Simulation summary

At the r²SCAN level, AsS2Sc3 (P-3m1, trigonal) shows a real part of the dielectric constant at a wavelength of 633 nm of 2.2 and an imaginary part of the relative permittivity at 633 nm of 3.7. At the r²SCAN level, Zr2Cu5Zn5 intermetallic (Pmmm, orthorhombic) shows a real part of the dielectric constant at a wavelength of 633 nm of -9.4 and an imaginary part of the relative permittivity at 633 nm of 16. According to r²SCAN, La2GeSi3 (Fmmm) has a real part of the dielectric constant at a wavelength of 633 nm of -12 and an imaginary part of the relative permittivity at 633 nm of 16. At the r²SCAN level, WPd2 intermetallic (Immm, orthorhombic) shows a real part of the dielectric constant at a wavelength of 633 nm of 4.2 and an imaginary part of the relative permittivity at 633 nm of 28. According to r²SCAN, titanium phosphide (Ti2P) (Pnma, orthorhombic) has a real part of the dielectric constant at a wavelength of 633 nm of 1.5 and an imaginary part of the relative permittivity at 633 nm of 20. At the r²SCAN level, ScIr7 (Fm-3m) shows a real part of the dielectric constant at a wavelength of 633 nm of -16 and an imaginary part of the relative permittivity at 633 nm of 31. At the r²SCAN level, Mg4PtAu intermetallic (P4/mmm, tetragonal) shows a real part of the dielectric constant at a wavelength of 633 nm of -19 and an imaginary part of the relative permittivity at 633 nm of 15. According to r²SCAN, SrAgZn11 (C2/m) has a real part of the dielectric constant at a wavelength of 633 nm of -18 and an imaginary part of the relative permittivity at 633 nm of 27. According to r²SCAN, ZnGa2 intermetallic (I4/mmm, tetragonal) has a real part of the dielectric constant at a wavelength of 633 nm of -57 and an imaginary part of the relative permittivity at 633 nm of 19. At the r²SCAN level, UIr2Ge2 (P4/nmm) shows a real part of the dielectric constant at a wavelength of 633 nm of 0.83 and an imaginary part of the relative permittivity at 633 nm of 18. At the r²SCAN level, BaIr2In8 intermetallic (C2/m, monoclinic) shows a real part of the dielectric constant at a wavelength of 633 nm of -0.07 and an imaginary part of the relative permittivity at 633 nm of 24. At the r²SCAN level, FeNi2Zn intermetallic (I4/mmm, tetragonal) shows a real part of the dielectric constant at a wavelength of 633 nm of -2.5 and an imaginary part of the relative permittivity at 633 nm of 30.